Q: What does r²SCAN+rVV10 give for Cd1 Hg3 K4 Rb4 Te4 (space group P4mm, tetragonal)?
A: The heat of formation is -0.86 eV/atom.

Task: estimate the r2SCAN result for C5 Mo2 V4 (space group C2/m, monoclinic).
Answer: heat of formation -0.43 eV/atom